First-principles data

We ran r2SCAN on the (60-61) twin boundary in WC-type TaN (remark: not checked against measurements; a lower structure may exist) and found that its grain boundary energy per unit area is 2.436 J m⁻² and its excess volume divided by interface area, δV is 0.46 Å.